DFT results

ScGa2BP4 in Pm
functional: PBEsol
hole effective mass (harmonic mean over directions): 0.649 m₀